* NpTe [Fm-3m]: HSE12s (remark: doubtful: the run may have ended in a false, metastable or unconverged electronic or spin state) largest spin moment on one atom 3.722 μB
* triclinic Y2CuS2Te2O14 [P-1]: optPBE-vdW largest spin moment on one atom 0.612 μB
* trigonal Li3CeSb2 [P-3m1]: DFT-PBEsol (remark: doubtful: the moment doesn't fit the electron count, so bands are partly filled on this k-mesh) largest spin moment on one atom 0.874 μB
* orthorhombic CoAg2Cu [Pmm2], Mn replacing Cu (MnCu), 25% Mn: DFT (r2SCAN) largest spin moment on one atom 4.121 μB